{"compound": "clean Si(001)-2×1 terminated by a monolayer of Ge", "system": "neutral S atom on Si's site, 2.36 nm² cell", "method": "HSE06-D3(BJ)//r²SCAN+rVV10", "remark": "r2SCAN+rVV10 missed its lab check; its electronic state is in doubt; may include the trapping of the dopant's carrier", "segregation energy from layer 9 to layer 2, negative if favorable [eV]": -1.90, "segregation energy from the ninth to the third atomic layer (between the dimer rows), negative if favourable [eV]": -0.44, "energy change on moving the atom from the ninth to the third layer, beneath a dimer row [eV]": -1.32, "layer-9-to-layer-4 segregation energy, inter-row position, negative values favour segregation [eV]": -0.32}
{"compound": "clean Si(001)-2×1 with −3.0% in-plane biaxial strain", "system": "neutral Te atom on Si's site, 2.22 nm² cell", "method": "r²SCAN+rVV10", "remark": "this method missed its lab check; may include the trapping of the dopant's carrier", "segregation energy from layer 9 to layer 2, negative if favorable [eV]": -1.49, "segregation energy from the ninth to the third atomic layer (between the dimer rows), negative if favourable [eV]": -0.71, "layer-9-to-layer-4 segregation energy, inter-row position, negative values favour segregation [eV]": -0.52, "ΔE_seg (L9 → L6), <0 favourable [eV]": -0.21}